Calculated properties

## CH$_3$NCHCH/CoSi(100) with mixed Co/Si termination
r²SCAN+rVV10//rev-vdW-DF2 results
remark: the same calculation in rev-vdW-DF2 missed its lab check; the slab's lower magnetic state isn't used
formation energy (against CH4(g), NH3(g) and H2(g)): 3.14 eV

## Al(CH3)2 adsorbed on Al/Ni-terminated NiAl(110) precovered with 2.4 (Cp) per nm², 1.64 nm² cell
RPBE//rev-vdW-DF2 results
remark: the same calculation in rev-vdW-DF2 missed its lab check on clean surfaces; the search may have missed a lower arrangement of the layer
formation energy (against Al(s), CH4(g) and H2(g)): 1.37 eV

## H* on Mo(110) with 2.9 pre-adsorbed (CH$_3$)$_3$CN* per nm², supercell area of 1.75 nm²
RPBE//rev-vdW-DF2 results
remark: the same calculation in rev-vdW-DF2 missed its lab check on clean surfaces
formation energy (against H2(g)): -0.60 eV

## one N atom replacing one O atom in amorphous In-Ga-Zn oxide (In:Ga:Zn atomic ratio 2:2:1), at an O site originally bonded to In at 2.12 Å, Zn at 2.13 Å, In at 2.19 Å, In at 2.25 Å, Fermi level at the conduction band minimum, against ½N2 and ½O2
HISS results
remark: a learned potential made the glass; not checked against measurements, and a related check on crystals missed; a single hole may be bound too weakly; one site in one model
formation energy (charge 0): 4.84 eV

## cyclic surface species cyclo[C(CH$_2$CH$_3$)CH$_2$CH$_2$CH$_2$CH$_2$] on the mixed nickel/silicon-terminated NiSi(111) face
r²SCAN+rVV10//rev-vdW-DF2 results
remark: the same calculation in rev-vdW-DF2 missed its lab check
formation energy (against CH4(g) and H2(g)): 4.57 eV

## N on O's site in amorphous In-Zn oxide (In:Zn = 5:1), at an O site originally bonded to Zn at 1.87 Å, Zn at 1.91 Å, In at 2.03 Å, Fermi level at the conduction band minimum, against ½N2 and ½O2
HSE06 results
remark: a learned potential made the glass; not checked against measurements, and a related check on crystals missed; one site in one model
formation energy (charge +1): 4.68 eV
formation energy (charge -1): 4.59 eV

## interstitial F in amorphous In-Ga-Zn-O with an In:Ga:Zn atomic ratio of 5:1:3, site of a threefold-coordinated fluoride anion at charge -1, F–In distances of 2.16, 2.16 and 2.40 Å, Fermi energy at the conduction band edge, with respect to ½F$_2$
r2SCAN results
remark: a learned potential made the glass; not checked against measurements; one site in one model; includes a lasting rearrangement of the glass
formation energy (charge -1): -2.65 eV

## interstitial Cl in amorphous In-Ga-Zn oxide (In:Ga:Zn = 1:3:2), at a site where it rests at charge -1 as a chloride ion, with Cl bonded to Ga at 2.39 Å, Zn at 2.49 Å, Zn at 2.64 Å, Fermi level at the conduction band minimum, against ½Cl2
r2SCAN results
remark: a learned potential made the glass; not checked against measurements; one site in one model
formation energy (charge -1): -1.18 eV